DFT results

At the HSE level, SnGe [P-6m2] shows an electronic density of states near the Fermi level (within about 0.2 eV) of 0.011 states/eV per atom. According to HSE, Mo4WRu3 [P4/mmm] (on the lattice of Ti4WRu3) has an electronic density of states near the Fermi level (within about 0.2 eV) of 1.206 states/eV per atom. At the HSE level, TaFeNiAl [F-43m] shows an electronic density of states near the Fermi level (within about 0.2 eV) of 0.128 states/eV per atom, a spin polarisation of the electronic states near the Fermi level of 98.90 %, a G_H of 111.5 GPa, a Hill Young's modulus E_H of 280.6 GPa, a C11 of 302.9 GPa and a C12 of 139.0 GPa. At the PBEsol+SOC level, trigonal CoBi2O6 [P-31m] shows an electronic density of states near the Fermi level (within about 0.2 eV) of 0.373 states/eV per atom, a largest atomic spin magnetic moment of 2.610 μ_B and a highest atom-resolved orbital moment m_L in absolute value of 0.159 μ_B. At the GGA-PBEsol level, rock-salt InN [Fm-3m] (under uniaxial strain of +3% in the [110] direction) shows an electronic density of states near the Fermi level (within about 0.2 eV) of 0.043 states/eV per atom, an E_strain of 8.863 meV per atom and a longitudinal stress in uniaxial tension (+) or compression (−) of 7.362 GPa. At the PBEsol+D3 level, tetragonal Tl2PBi [I-42d] shows an electronic density of states near the Fermi level (within about 0.2 eV) of 0.141 states/eV per atom. According to DFT-LDA, W2VB4 [Immm] has an electronic density of states near the Fermi level (within about 0.2 eV) of 0.397 states/eV per atom. According to r2SCAN+rVV10, monoclinic Ni4TeS3 [Pm] has an electronic density of states near the Fermi level (within about 0.2 eV) of 0.694 states/eV per atom. According to r2SCAN+SOC, orthorhombic Ba2Au2Sn [Immm] ((100) biaxial strain, ε = -1.5%) has an electronic density of states near the Fermi level (within about 0.2 eV) of 0.281 states/eV per atom, an E_strain of 2.713 meV per atom and an avg. in-plane stress (+ = tension) of -0.968 GPa. According to AM05, monoclinic Ti4SiGe3 [Cm] (lattice fixed to that of Sn4SiGe3) has an electronic density of states near the Fermi level (within about 0.2 eV) of 1.066 states/eV per atom, a spin polarisation of the electronic states near the Fermi level of -0.89 % and a largest atomic spin magnetic moment of 0.492 μ_B. According to AM05, LuAuSi [P63mc] has an electronic density of states near the Fermi level (within about 0.2 eV) of 0.240 states/eV per atom. At the DFT-LDA level, Rh2CoAl3 [P4/mmm] shows an electronic density of states near the Fermi level (within about 0.2 eV) of 0.321 states/eV per atom and a largest atomic spin magnetic moment of 0.000 μ_B. According to HSE, monoclinic Sc4SbTe4 [C2/m] (under uniaxial strain of -3% in the [001] direction) has an electronic density of states near the Fermi level (within about 0.2 eV) of 0.270 states/eV per atom, an E_strain of 5.065 meV per atom and a longitudinal stress in uniaxial tension (+) or compression (−) of -1.980 GPa. According to DFT-LDA, TaNi2Cu [P4/mmm] has an electronic density of states near the Fermi level (within about 0.2 eV) of 1.059 states/eV per atom and a Fermi velocity averaged over the Fermi surface of 2.294 10⁵ m/s. According to HSE03+SOC, orthorhombic BaZnGa [Imm2] (lattice fixed to that of SrZnGa) has an electronic density of states near the Fermi level (within about 0.2 eV) of 0.445 states/eV per atom. According to GGA-PBEsol, Sn2PbSi [P3m1] has an electronic density of states near the Fermi level (within about 0.2 eV) of 0.213 states/eV per atom. According to HSE, hexagonal AlZr4InC2 [P-6m2] (lattice fixed to that of MgZr4InC2) has an electronic density of states near the Fermi level (within about 0.2 eV) of 0.226 states/eV per atom. At the HSE level, rhombohedral Ba2Au [R-3m] (lattice fixed to that of Ba2Pt) shows an electronic density of states near the Fermi level (within about 0.2 eV) of 0.867 states/eV per atom and a Fermi velocity averaged over the Fermi surface of 4.059 10⁵ m/s. At the revTPSS level, orthorhombic Ta3Pd [Cmmm] shows an electronic density of states near the Fermi level (within about 0.2 eV) of 0.946 states/eV per atom and a Fermi velocity averaged over the Fermi surface of 4.089 10⁵ m/s. At the optPBE-vdW level, 1T-NbSe2 (under uniaxial strain of +1.5% in the [1-100] direction) shows an electronic density of states near the Fermi level (within about 0.2 eV) of 0.659 states/eV per atom, a Fermi velocity averaged over the Fermi surface of 4.095 10⁵ m/s, an E_strain of 1.454 meV per atom and a longitudinal stress in uniaxial tension (+) or compression (−) of 1.437 GPa. At the r²SCAN level, trigonal VNb3CN3 [P3m1] shows an electronic density of states near the Fermi level (within about 0.2 eV) of 0.402 states/eV per atom. At the DFT-LDA level, hexagonal HfZrCS [P-6m2] shows an electronic density of states near the Fermi level (within about 0.2 eV) of 0.186 states/eV per atom. According to GGA-PBEsol, Mg3Ir2RhSn3 [P-62m] has an electronic density of states near the Fermi level (within about 0.2 eV) of 0.472 states/eV per atom, a G_H of 51.09 GPa, a Hill Young's modulus E_H of 134.3 GPa, a C11 of 220.5 GPa, a C12 of 109.9 GPa and a C13 of 90.58 GPa. At the PBEsol+SOC level, tetragonal Ba2FeAuN [P4/mmm] shows an electronic density of states near the Fermi level (within about 0.2 eV) of 1.064 states/eV per atom, a largest atomic spin magnetic moment of 1.417 μ_B and a highest atom-resolved orbital moment m_L in absolute value of 0.174 μ_B.